## LaZn2Ge2 (P-3m1)
DFT (r2SCAN) results
density of states within about 0.2 eV of the Fermi level: 0.464 states/eV per atom
Drude plasma energy (mean over directions): 4.878 eV
Drude plasma energy (in the basal plane): 4.793 eV
Drude plasma energy (along c): 5.043 eV
resistivity times mean free path, ρλ (mean over directions): 14.20 10⁻¹⁶ Ω m²
resistivity times mean free path, ρλ (in the basal plane): 14.76 10⁻¹⁶ Ω m²

## Ti3NbC3N (Amm2)
hybrid DFT (HSE06) results
density of states within about 0.2 eV of the Fermi level: 0.264 states/eV per atom